Crystal; System; Theory; Remark; Result
fluorinated α-Al2O3(0001), with 15.3 F per nm²; reaction Al* + 3 F* + Sn(acac)2(g) → Al vacancy + AlF2(acac)(g) + SnF(acac)(g) at a top Al atom (originally bonded to 3 O and 3 F), 1.37 nm² cell; HSE06-D3(BJ)//r2SCAN+rVV10; r2SCAN+rVV10 missed its lab check on which materials etch; overall reaction energy, normalised to the number of atoms removed 3.18 eV
amorphous InZnO_x (In/Zn = 1/1); "O atom (bonded to 3 In and 1 Zn; 3.52 Å from the defect) at interstitial H (charge +1; as a hydroxyl; nearest metals Zn at 2.4 Å, In at 2.5 Å, Zn at 2.6 Å, In at 2.7 Å and Zn at 2.7 Å)"; r2SCAN meta-GGA; "not checked against measurements; a learned potential made the glass; includes a lasting rearrangement of the glass; without the cell's charged background, about 0.2 eV higher per unit of positive charge; with the core hole its sign may differ"; "initial-state O 1s core-level shift (CLS) from the mean O binding energy in the defect-free film -0.10 eV; initial-state oxygen 1s core-electron binding energy minus that of the same atom without the defect -0.05 eV"
atomic chlorine overlayer on the molybdenum (321) surface; surface cell area 1.11 nm²; RPBE//rev-vdW-DF2; a forced packing, past saturation; E_f per adsorbate at 16.2 nm⁻² (average, referenced to Cl₂(g)) -1.02 eV
amorphous 3:1:1 indium-gallium-zinc oxide; "H atom (neighbours In at 1.77 Å (which has 4 O), Ga at 2.02 Å (4 O); nearest O at 2.36 and 2.60 Å) at an O vacancy holding two H (charge +1; as two H on metals; the missing O was bonded to 1 In and 3 Zn; nearest metals Zn at 2.0 Å, Zn at 2.1 Å, In at 2.2 Å, Zn at 2.8 Å and Zn at 3.3 Å)"; LAK on r2SCAN geometries; "a learned potential made the glass; the structure isn't a minimum in HSE06; this form is never the stable one in HSE06"; "¹H Fermi contact hyperfine coupling 132 MHz; A_min(¹H) (hyperfine principal value of smallest magnitude) 130 MHz; intermediate-magnitude principal value of the ¹H hyperfine tensor 132 MHz; largest-magnitude principal value of the ¹H hyperfine tensor 134 MHz"
Cu(111) (clean surface); "HfCl4 adsorbed on a full inhibitor layer of ethanethiol (bound by EtSH → C2H5S* + ½ H2; 6.1 per nm²), 1.48 nm² supercell"; optB88-vdW//r2SCAN+rVV10; not checked against measurements; E_ads of the molecule (negative = bound) -0.42 eV
methylated amorphous SiO₂ as a model for SiOCH, with 2.8 Si–CH₃ nm⁻² and 1.4 OH nm⁻²; "reaction O-[C4H12NSi]* + RuCp2 → O-Ru(C5H5)* + [C4H12NSi]C5H5 (RuCp2 = bis(cyclopentadienyl)ruthenium) at a full inhibitor layer of bis(dimethylamino)dimethylsilane (bound by SiMe2(NMe2)2 + H* → SiC4H12N* + C2H7N; 0.7 per nm²), 1.45 nm² supercell"; ωB97M-V//r2SCAN+rVV10; "not checked against measurements; one patch of a glass that a learned potential made; the slab may have a lower form"; "ΔE_rxn (separated reactants → adsorbed products) 2.53 eV; ΔE, separated reactants → separated products 3.77 eV"
the gas-phase ligand exchange Al(CH3)2Cl + Zn(C2H5)2 → Al(C2H5)(CH3)2 + Zn(C2H5)Cl; -; PBE0-D3(BJ)//ωB97X-D3(BJ); not checked against measurements; ΔH of reaction at 298 K 10.4 kJ/mol
amorphous InGaZnO4 (cooled at 3 K/ps); Zn atom (bonded to 4 O at 1.86 to 2.05 Å), defect-free, quenched sample 7; HSE06 on r2SCAN geometries; "such values missed their lab check; a learned potential made the glass"; ⁶⁷Zn quadrupole coupling constant (C_Q) -22.4 MHz
otherwise clean Si(001)-2×1, with one Ge atom in the nearest like top site that isn't bonded to the site; "reaction SiH3* → SiH2* + H* (decomposition of an adsorbed fragment; the group's H moves to a surface Si atom that is three or more bonds from its site, and its Si atom bonds to a surface Ge atom that is two bonds from its site) at the two atoms of one dimer (Si-SiH3 and Si-H), 2.36 nm² cell"; r2SCAN+rVV10; -; ZPE(final state) − ZPE(initial state) 0.01 eV
bare NiSi(010), in the setting Pnma, whose b is the shortest axis; "O atom (in OH; bonded to H, and to Si of the surface; accepting an H bond from O) of reacted H2O2 (split into 2 × OH (on Si)), coverage 0.89 per nm²"; RPBE ΔSCF on r2SCAN+rVV10 geometries; "not checked against measurements; the thin slab distorts; the surface is metastable, as it has a lower form; other products may be lower"; O 1s core-level shift (CLS) referenced to gas-phase H₂O₂ (O bonded to H and O) after addition of the adsorbate-free substrate's work function -4.32 eV
polar tetragonal (P4mm) BaTiO₃(001) slab between the (001) faces of two short-circuited platinum electrodes; 17 cation layers, TiO₂-terminated, -3% biaxial strain, fcc Pt strained to match the film, abrupt interfaces, single domain; r2SCAN+rVV10; not checked against measurements; "relative change in out-of-plane lattice spacing from bulk to film center at the same in-plane lattice -0.5 %; average out-of-plane polar off-centering of cations relative to anions in the bulk 0.24 angstrom"
dissociative ionization of gas-phase SiF₂ClBr by electron impact to give SiFClBr⁺ + F + 2e⁻; -; CCSD(T)//ωB97X-D3(BJ); not checked against measurements; thermodynamic threshold energy at 0 K 14.75 eV
bare Ru(0001); "reaction [C2H5S]* + HfCl4 → Cl* + [C2H5S]HfCl3 at a full inhibitor layer of diethyl sulfide (bound by Et2S → C2H5S* + C2H5*; 2.5 per nm²), 1.57 nm² cell"; r2SCAN+rVV10; "not checked against measurements; the separated products may be too high"; ΔE, separated reactants → separated products 1.19 eV
hexagonal lanthana; Ru interstitial (Ruᵢ); r2SCAN meta-GGA; "the spin is unsure; a lower state may be missing"; "Ru site-projected magnetic moment inside the PAW augmentation sphere, defect charge +6 1.08 μB; Ru site-projected magnetic moment inside the PAW augmentation sphere, defect charge +5 1.96 μB; Ru site-projected magnetic moment inside the PAW augmentation sphere, defect charge +3 0.85 μB; Ru site-projected magnetic moment inside the PAW augmentation sphere, defect charge +1 0.85 μB"
gaseous Si(vinyl)F2⁻; singlet, anion of: difluoro(vinyl)silicon; ωB97X-D3(BJ); -; "Si–C distance (center to ligand) 1.938 angstrom; Si–F distance (center to ligand) 1.688 angstrom; angle subtended at Si by C and F 96 deg; ∠F–Si–F 97 deg"
indium(III) phosphide; H–vacancy defect pair (Hᵢ–V_In), charge -2, atom: P with 1 H at 1.42 Å and 3 In at 2.56 Å, 1.4 Å from the defect; r2SCAN ΔSCF; "such values missed their lab check, which had only other elements; one k-point can split like atoms by about 0.3 eV"; "P 2p core-level shift relative to the perfect crystal 0.03 eV; P 2p initial-state CLS vs. defect-free bulk -0.24 eV; core-hole screening component of the phosphorus 2p XPS chemical shift vs. the defect-free crystal 0.27 eV"
gas-phase reaction AlH2Br → AlBr + H2; -; rev-vdW-DF2//PBE0-D3(BJ); not checked against measurements; molar reaction enthalpy at 298 K 51.0 kJ/mol
adsorbed BF₃ on the clean (001) surface of C54-TiSi₂; molecular adsorption, coverage 0.64 nm⁻²; rev-vdW-DF2; "not checked against measurements; the thin slab distorts; the surface is metastable, as it has a lower form"; binding energy to the surface (negative if bound) -1.04 eV
bare TiN(100); "reaction RuO4 → RuO3* + O* at a full inhibitor layer of acetylacetone (enol) (bound by Hacac → C5H7O2* + ½ H2; 3.4 per nm²), less one molecule per cell,, 1.78 nm² cell, gas at 10 Pa"; transition-state theory on rev-vdW-DF2//r2SCAN+rVV10; "not checked against measurements; from a constrained structure, not a true saddle; its electronic state is in doubt; other bonds change too; with estimated vibrations"; lg of the reactive collision probability at the surface at 250 °C 0.0
regular Si-Si bond with added F near the interface of nitrided SiO2 on Si(001); in the silicon, 1.2 Å away from interface 1; HSE06 hybrid DFT; "one site in one model; the defect moves or rebonds away from this site; this method missed its lab check"; isotropic 29Si hyperfine parameter at the most spin-polarized atom in charge state 0 -128.9 MHz
polar orthorhombic (Pca21) ZrO₂ with La on 12.5% of the cation sites and Ta on 12.5% of the cation sites; σ = 0, single SQS configuration, Zr₂₄La₄Ta₄O₆₄; r2SCAN+rVV10; "not checked against measurements; the polar phase is strongly distorted"; "lattice constant a 5.361 angstrom; unit-cell parameter b 5.124 angstrom; cell parameter c 5.175 angstrom"
RhCp(CO)2 adsorbed on Rh(111); -; rev-vdW-DF2; this method missed its lab check on binding energies; "harmonic Gibbs free energy of adsorption at 10 Pa and 200 °C -1.77 eV; harmonic Gibbs free energy of adsorption at 10 Pa and 300 °C -1.49 eV; harmonic Gibbs free energy of adsorption at 10 Pa and 400 °C -1.20 eV"
electron-induced dipolar dissociation of gaseous AsFBr₂ into Br⁻ and AsFBr⁺; -; ωB97M-V//ωB97X-D3(BJ); not checked against measurements; thermodynamic threshold energy at 0 K 8.03 eV
yttrium-doped monoclinic ZrO₂, S.G. P21/c, 6.25% cation-site doping, O-site vacancies 1.56% compensating and 1.56% uncompensated; σ = 0, single SQS configuration, Zr₃₀Y₂O₆₂; DFT-LDA; not checked against measurements; "εr^S (static, mean) 19.3; mean optical dielectric constant 5.45; lowest principal clamped static permittivity ε^S 16.3; second-largest principal static permittivity at constant strain 19.8; greatest principal value of the static relative permittivity tensor at zero strain change 21.8"